First-principles data

| Compound | Theory | Remark | Dissociation energy D_0 [eV] |
|---|---|---|---|
| gas-phase dissociation CoCl2(OMe2)⁺ → CoCl2⁺ + Me2O | ωB97M-V//ωB97X-D3(BJ) | not checked against measurements | 2.47 |
| gas-phase fragmentation of SiO2⁺ to O⁺ and neutral SiO | ωB97M-V//ωB97X-D3(BJ) | not checked against measurements | 5.46 |
| SnCl3Br⁻(g) → SnCl3⁻(g) + Br(g) | ωB97M-V//ωB97X-D3(BJ) | not checked against measurements | 1.37 |
| gas-phase fragmentation of TiF(NH2)⁺ to F⁺ and neutral Ti(NH2) | ωB97M-V//ωB97X-D3(BJ) | not checked against measurements | 16.91 |
| the gas-phase dissociation AlMe2(OSiH3)⁺ → AlMe(OSiH3)⁺ + CH3 | ωB97M-V//ωB97X-D3(BJ) | not checked against measurements | 0.85 |
| reaction Mo(CO)2(NO)⁺(g) → Mo(CO)2⁺(g) + NO(g) | ωB97M-V//ωB97X-D3(BJ) | not checked against measurements; unsure, as CCSD(T) disagrees | 2.52 |
| the gas-phase dissociation ZnMe(OtBu)⁻ → Zn(OtBu)⁻ + CH3 | ωB97M-V//ωB97X-D3(BJ) | not checked against measurements; the ion is at best metastable | 1.34 |
| WSF4⁻(g) → WSF3⁻(g) + F(g) | ωB97M-V//ωB97X-D3(BJ) | not checked against measurements | 5.39 |
| the gas-phase dissociation Ti(NMe2)(OH)3⁻ → Ti(OH)3 + NMe2⁻ | ωB97M-V//ωB97X-D3(BJ) | not checked against measurements | 2.91 |
| gas-phase cleavage of the parent ion RuF(CO)4⁺ into the fragment ion Ru(CO)4⁺ and atomic F | ωB97M-V//ωB97X-D3(BJ) | not checked against measurements | 3.27 |
| the gas-phase dissociation F3NO⁻ → NF3 + O⁻ | ωB97M-V//ωB97X-D3(BJ) | not checked against measurements | 4.19 |
| gas-phase dissociation SiMe2(vinyl)⁻ → SiMe2⁻ + C2H3 | ωB97M-V//ωB97X-D3(BJ) | not checked against measurements | 3.73 |